Computed values

At the ωB97M-V//r2SCAN+rVV10 level, SiCl4 on the GaN(0001) surface with 3/4 ML OH and 1/4 ML H2O on the top Ga atoms (undissociated, 0.95 molecules/nm²) (remark: not checked against measurements; partly dissociated, with a bond stretched by over 18%; the slab has an unscreened polarization field; the surface is metastable, as it has a lower form; at best metastable, as a reacted form is lower in r2SCAN+rVV10; a bond of the surface opens) shows an adsorption energy (negative if bound) of -0.56 eV.
At the ωB97M-V//r2SCAN+rVV10 level, PhSH adsorbed on hydroxylated monoclinic HfO2(-111), with 2.3 terminal OH and 2.3 bridging OH per nm² (coverage 0.76 per nm², intact) (remark: not checked against measurements) shows an adsorption energy (negative if bound) of -1.37 eV.
At the RPBE//rev-vdW-DF2 level, BH2OC(CF3)(CHC(CF3)(O)) on Rh(211) (remark: the same calculation in rev-vdW-DF2 missed its lab check) shows an adsorption energy (negative if bound) of -0.58 eV and a formation energy (against BH3(g), H2O(g), CH4(g), HF(g) and H2(g)) of 9.45 eV.
According to rev-vdW-DF2, Zr(NMe2)4 adsorbed on bare Ru(0001) (undissociated, 0.99 molecules/nm²) (remark: the same calculation in r2SCAN+rVV10 missed its lab check) has an adsorption energy (negative if bound) of -3.46 eV.
At the ωB97M-V//r2SCAN+rVV10 level, TiI4 adsorbate on the (101) surface of α-cristobalite SiO2 with a single silanol coverage of 4.9 per nm² (undissociated, 0.61 molecules/nm²) (remark: the same calculation in r2SCAN+rVV10 missed its lab check) shows an adsorption energy (negative if bound) of -0.82 eV.
According to vdW-DF2, CF3COOH adsorbed on bare θ-TaN(0001), ending in Ta (coverage 1.12 per nm², intact) (remark: the same calculation in r2SCAN+rVV10 missed its lab check; the surface is metastable, as it has a lower form; at best metastable, as a reacted form is lower in r2SCAN+rVV10) has an adsorption energy (negative if bound) of -2.27 eV.
At the ωB97M-V//r2SCAN+rVV10 level, H2O/fluorinated m-ZrO2(-111) (18.0 F nm⁻²) (undissociated, 0.75 molecules/nm²) (remark: not checked against measurements; the surface is metastable, as it has a lower form; a bond of the surface opens) shows an adsorption energy (negative if bound) of -1.11 eV.
At the RPBE//rev-vdW-DF2 level, CH3* on Mo(321) (remark: the same calculation in rev-vdW-DF2 missed its lab check) shows an adsorption energy (negative if bound) of -2.34 eV and a formation energy (against CH4(g) and H2(g)) of 0.03 eV.
According to optB88-vdW//rev-vdW-DF2, WOCl3* on W(110) (remark: the same calculation in rev-vdW-DF2 missed its lab check) has an adsorption energy (negative if bound) of -5.01 eV and a formation energy (against W(s), HCl(g), H2O(g) and H2(g)) of -5.59 eV.
According to rev-vdW-DF2//r2SCAN+rVV10, TiBr4 on clean α-Al2O3(0001) (undissociated, 0.73 molecules/nm²) (remark: not checked against measurements; partly dissociated, with a bond stretched by over 18%) has an adsorption energy (negative if bound) of -2.98 eV.
According to rev-vdW-DF2, Hf(NEtMe)4 adsorbed on bare Ir(111) (coverage 0.63 per nm², intact) (remark: the same calculation in r2SCAN+rVV10 missed its lab check) has an adsorption energy (negative if bound) of -3.05 eV.
According to RPBE-D3//r2SCAN+rVV10, ZnEt2 adsorbed on hydroxylated wurtzite ZnO(0001), with 5.6 bridging OH per nm² (undissociated, 0.92 molecules/nm²) (remark: not checked against measurements; the slab has an unscreened polarization field; at best metastable, as a reacted form is lower in r2SCAN+rVV10; a bond of the surface opens) has an adsorption energy (negative if bound) of -1.33 eV.
According to rev-vdW-DF2//r2SCAN+rVV10, AlMe2(OiPr) adsorbed on a free monolayer of h-BN (undissociated, 0.74 molecules/nm²) (remark: not checked against measurements; counts from the monomer, though the vapour can be largely dimers) has an adsorption energy (negative if bound) of -0.57 eV.
According to RPA@PBEsol//r2SCAN+rVV10, Me2AlCl on silicon(100)-(2×1) with one F atom on each dimer atom (undissociated, 0.85 molecules/nm²) (remark: not checked against measurements; counts from the monomer, though the vapour can be largely dimers; at best metastable, as a reacted form is lower in r2SCAN+rVV10) has an adsorption energy (negative if bound) of -0.69 eV.
According to rev-vdW-DF2//r2SCAN+rVV10, O2 on mono-H-terminated Ge(100)-(2×1), both dimer atoms carrying one H each (undissociated, 0.78 molecules/nm²) (remark: not checked against measurements; at best metastable, as a reacted form is lower in r2SCAN+rVV10; a bond of the surface opens) has an adsorption energy (negative if bound) of -1.26 eV.
At the r2SCAN+rVV10 level, H2O adsorbed on bare Ni(100) (coverage 1.04 per nm², intact) (remark: this method missed its lab check) shows an adsorption energy (negative if bound) of -0.78 eV.
According to optB88-vdW//rev-vdW-DF2, CH3CH(CH3)CH3 adsorbed on Al-terminated Al3Ti(110) (remark: the same calculation in rev-vdW-DF2 missed its lab check) has an adsorption energy (negative if bound) of -0.42 eV and a formation energy (against CH4(g) and H2(g)) of 1.48 eV.
According to rev-vdW-DF2, Ni(CO)4 on Ni-terminated δ-Ni2Si(100), indexed with b < a < c (remark: this method missed its lab check; some starts fell apart, so it may be short-lived) has an adsorption energy (negative if bound) of -2.02 eV and a formation energy (against Ni(s), CH4(g), H2O(g) and H2(g)) of 6.13 eV.
According to r2SCAN+rVV10, Zr(NMe2)4 adsorbed on bare CoSi2(111), ending in a Si-Co-Si trilayer (undissociated, 0.91 molecules/nm²) (remark: not checked against measurements) has an adsorption energy (negative if bound) of -4.20 eV.
According to vdW-DF2, MoF6 adsorbed on TiN(111), with a full layer of O in the places of the next N (coverage 1.08 per nm², intact) (remark: not checked against measurements; an idealized termination; a bond of the surface opens) has an adsorption energy (negative if bound) of -2.12 eV.
At the ωB97M-V//r2SCAN+rVV10 level, the H2S/β-Si3N4(0001) adsorption system with site densities of 6.0 per nm² for NH2 and 6.0 per nm² for NH (undissociated, 0.67 molecules/nm²) (remark: not checked against measurements) shows an adsorption energy (negative if bound) of -0.28 eV.
At the r2SCAN+rVV10 level, atomic oxygen on the bare In0.5Ga0.5As(110) surface (at an adsorbate coverage of 0.69 per square nanometre) (remark: this method missed its lab check; the alloy is an ordered stand-in; a bond of the surface opens) shows an adsorption energy (negative if bound) of -4.53 eV and an adsorption energy (against half a free O2 molecule) of -1.70 eV.
According to ωB97M-V//r2SCAN+rVV10, benzene adsorbed on bare anatase TiO2(101) (undissociated, 0.86 molecules/nm²) has an adsorption energy (negative if bound) of -0.65 eV.
At the r2SCAN+rVV10//rev-vdW-DF2 level, CH2CCH2* on Al-terminated RuAl(100) (remark: the same calculation in rev-vdW-DF2 missed its lab check) shows an adsorption energy (negative if bound) of -1.72 eV and a formation energy (against CH4(g) and H2(g)) of 3.48 eV.